- (3 1 -3) HgCdTe2 surface (space group Cm), terminated by HgCdTe2 over HgCdTe2, from the bulk band edges: HSE06 hybrid DFT CBM depth below vacuum 4.67 eV
- trigonal lanthanum fluoride, fluorine hopping between interstitial positions, ion charge: -1, path: the easiest: HSE06 on a learned potential's paths migration energy barrier 0.07 eV